- single adsorbed Ir atom on Ir(111) surface-alloyed with Au to 25% of the top layer: transition-state theory on r²SCAN+rVV10 (remark: not checked against measurements; the added element's arrangement is assumed) k_hop per path along the easiest direction (T = 25 °C) 5.5e-12 s⁻¹, k_hop per path along the easiest direction (T = 100 °C) 3.2e-07 s⁻¹, k_hop per path along the easiest direction (T = 250 °C) 0.085 s⁻¹, k_hop per path along the easiest direction (T = 400 °C) 87 s⁻¹
- V_O–S complex near the a-Al2O3/a-In3GaZn2O8 interface, within non-crystalline In3GaZn2O8, 0.4 Å from interface no. 1: HISS (remark: one site in one model; a lower structure may be missing; includes a wider rearrangement of the stack; not checked against measurements) S binding energy at fixed charge state q = +2 (free-atom reference, positive = bound) 2.20 eV
- amorphous In-Ga-Zn oxide (In:Ga:Zn = 3:1:1), O atom (bonded to 3 In and 1 Ga; 2.93 Å from the defect) at an O vacancy holding one H (charge +1; as H on metal; the missing O was bonded to 3 In and 1 Ga; nearest metals Ga at 2.0 Å, In at 2.3 Å, In at 2.4 Å, In at 2.5 Å and In at 2.9 Å): HSE06 on r²SCAN geometries (remark: such values missed their lab check; a learned potential made the glass) ¹⁷O NMR quadrupolar coupling parameter C_Q 2.62 MHz
- beta-gallium sesquioxide, N_i, charge 0, spin 1/2, about C1 symmetry, nucleus: N with 1 O at 1.32 Å and 2 Ga at 1.89 to 1.94 Å, part of the defect and with the most spin: r²SCAN on HSE06 geometries e²Qq/h (¹⁴N) -4.21 MHz, spin density integrated over the atom's Voronoi cell 0.664 electrons
- CaPt2Ge2 (space group P4/nmm), cell and coordinates from the r²SCAN meta-GGA: LAK + Boltzmann transport with a constant mean free path (remark: not checked against measurements) three-axis average of the transverse orbital MR at a field-mean free path product of 100 T nm 2.9 %, three-axis average of the transverse orbital MR at a field-mean free path product of 1000 T nm 79 %, longitudinal orbital magnetoresistance Δρ/ρ at Bℓ = 100 T nm, averaged over three axes 1.1 %, longitudinal orbital magnetoresistance Δρ/ρ at Bℓ = 1000 T nm, averaged over three axes 23 %
- reaction Ru(tmm)* + O* → Ru* + CH2C(CH2)CH2O* on Ru(10-15), tmm: trimethylenemethane: harmonic transition-state theory on optB88-vdW//rev-vdW-DF2 (remark: the same calculation in rev-vdW-DF2 missed its lab check on barriers; only an estimate, as no saddle converged) log10 of the forward rate coefficient in s⁻¹ per surface site at 200 °C, for unit coverages of the reactants -11.1, log10 of the forward rate coefficient in s⁻¹ per surface site at 300 °C, for unit coverages of the reactants -7.0, log10 of the forward rate coefficient in s⁻¹ per surface site at 400 °C, for unit coverages of the reactants -4.1, log10 of the backward rate constant in site⁻¹ s⁻¹ at 300 °C and unit coverages 4.0
- free pair of neutral potassium and xenon atoms, most stable electronic state found: scalar-relativistic r²SCAN E_HOMO at R = 0.6 Å -3.26 eV, E_HOMO at R = 0.7 Å -3.54 eV, E_HOMO at R = 0.8 Å -4.74 eV, E_HOMO at R = 0.9 Å -3.38 eV, E_HOMO at R = 1 Å -2.30 eV, E_HOMO at R = 1.1 Å -2.96 eV
- Ca-Ti co-doped wurtzite GaN with 8.33% Ca and 8.33% Ti on the cation sites, (0001) film, in-plane biaxial strain +2%, a single quasi-random Ga40Ca4Ti4N48 configuration: GGA-PBEsol (remark: not checked against measurements) c-axis longitudinal acoustic velocity with piezoelectric stiffening 7.11 km s⁻¹